Task: estimate the DD-PBE0 on HSE06 geometries result for the complex formed by Cl replacing O and Nb replacing Zr (Cl(O)–Nb(Zr)) in monoclinic zirconium oxide in P21/c, no. 14 (charge -1, spin 1/2, on the O site with 3 Zr at a mean 2.09 Å, about C1 symmetry, nucleus: Zr with 6 O at 2.03 to 2.26 Å and 1 Cl at 2.61 Å, 3.62 Å from the atom with the most spin) (remark: hardly checked against measurements for such a metal; the isotropic part lacks core polarization).
Answer: b(⁹¹Zr) (axial hf coupling, A∥ = a + 2b) -0.87 MHz

Q: What does r2SCAN (VASP) give for N solute atom at an P lattice site, coherent TB on (111), in BP (boron phosphide) in F-43m, no. 216 (rotation twin, q = 0) (remark: not checked against measurements; no larger than its uncertainty)?
A: The change in the fault energy per 1% of sites (of the P sites, estimated for a dilute random solution) is 0.1 mJ/m².

Q: What does rev-vdW-DF2 give for the reaction Ru(dmpd)2* → Ru(dmpd)* + dmpd* on Ru(0001) precovered with 1.3 dmpd per nm² (1.59 nm² cell, dmpd: 2,4-dimethylpentadienyl) (remark: this method missed its lab check on clean surfaces' barriers; any barrier to entering the layer is left out; the saddle is mainly another motion than the bond's breaking)?
A: The TS energy vs. gas-phase reactant is 0.12 eV.

Q: What does DD-r2SCAN give for F on C's site next to interstitial F in 4H-SiC in P63mc (on the quasi-cubic site of C, net spin 0 μB at charge +2 and 1 μB at charge +1) (remark: such values missed their lab check)?
A: The vertical emission energy for recombination of a conduction band electron with the defect in charge state +2 is 0.83 eV, the vertical optical transition energy for electron ionization at q = +1 is 1.17 eV, the vertical emission energy for recombination of a valence band hole with the defect in charge state +1 is 2.33 eV and the vertical absorption energy for exciting a valence band electron to the defect at charge +2 is 2.67 eV.

Q: What does r2SCAN with a full core hole give for an O atom (neighbours Zn at 1.92 Å (which has 4 O), Zn at 2.02 Å (5 O), In at 2.15 Å (5 O), In at 2.23 Å (6 O)) in amorphous indium zinc oxide with an atomic In:Zn ratio of 2:1 (defect-free, melt-quenched sample 7, broadened by 1 eV, energy scale aligned to the experimental peak of ZnO) (remark: not checked against measurements; a learned potential made the glass)?
A: The cross section at the 1st of 5 maxima in the O K-edge NEXAFS spectrum is 0.91 Mb, the σ_peak (O K-edge, 2nd of 5 peaks) is 0.79 Mb, the absolute height of the 3rd of 5 oxygen K-edge absorption peaks is 0.83 Mb, the O K-edge NEXAFS peak height (absolute cross section, 4th of 5 peaks) is 0.79 Mb and the O K-edge NEXAFS peak height (absolute cross section, 5th of 5 peaks) is 0.36 Mb.

Task: estimate the rev-vdW-DF2 result for interstitial fluorine just below the Al/Rh-terminated (110) surface of RhAl (least strongly bound atom of the F adlayer (10.6 nm⁻², 8 per cell), lowest-energy site at a depth of 2.15 to 4.3 Å, other adatoms remaining on the surface) (remark: the layer reconstructs the surface, and other reconstructions may be lower; metastable, as a structure with a displaced host atom lies over 1 eV lower).
Answer: magnitude of the largest host-atom displacement from all F in the simulation cell 1.88 Å and substrate deformation energy per supercell caused by all its F atoms 7.13 eV

Q: What does LAK on r2SCAN geometries give for a Zn atom (bonded to 4 O at 1.91 to 2.06 Å) in amorphous indium zinc oxide with an atomic In:Zn ratio of 1:2 (quenched sample no. 4, free of defects) (remark: such values missed their lab check; a learned potential made the glass)?
A: The ⁶⁷Zn C_Q is 24.1 MHz.

Q: What does HISS + one-dimensional multiphonon theory with HSE06 coupling give for C replacing O (C(O)) in polar orthorhombic hafnium dioxide in Pca21, no. 29 (O site surrounded by 3 Hf atoms averaging 2.10 Å away, m_tot(q = 0) = 0 μB, m_tot(q = -1) = 1 μB, q = -1 not in its ground-state configuration) (remark: a lower electronic state was found; one vibration describes it poorly; the carrier changes its orbital on the way; from an extrapolated curve; such values missed their lab check badly, and real capture can be far faster)?
A: The σn(T = 300 K) for direct multiphonon capture of an electron at a defect of charge 0 is 8.2e-15 cm².

Q: What does ωB97X-D3(BJ) give for gaseous RuH(CH2CHCHCH2)(GeH3)(CO)2 (remark: a species has a lower, rearranged form)?
A: The μ is 3.07 D.

Q: What does DFT-r2SCAN give for an Pt atom occupying an Ta site in amorphous Ta50N32O18 (site-averaged) (remark: not checked against measurements; a learned potential made the glass; only 2 sites gave a value; sites were chosen for an easy hop of the host's atom)?
A: The binding energy to a neighboring Ta vacancy (positive = attractive) is 0.00 eV and the vacancy-mechanism activation energy referenced to Ta self-diffusion, ΔEm − Eb with Eb positive for attraction is 0.72 eV.

Task: estimate the DFT (LDA) result for sphalerite-structure AlN:(Mg,Ge) with 8.33 at.% Mg and 8.33 at.% Ge relative to all cations (cell and ions relaxed to zero stress, single Al40Mg4Ge4N48 SQS cell) (remark: not checked against measurements).
Answer: energy difference from the wurtzite phase, E − E_wurtzite 25.5 meV per formula unit

Q: What does DFT-HSE06 give for the complex formed by a substitutional As atom and interstitial N (As(Si)–N(i)) in diamond cubic silicon in Fd-3m, no. 227 (overall spin moment 1 μB when the defect charge is +1, 0 μB when it is 0) (remark: one charge is never the lowest (negative U))?
A: The total mass-weighted distortion ΔQ (+1/0) is 2.50 amu^½ Å and the largest atom displacement on changing charge state, +1/0 is 0.18 Å.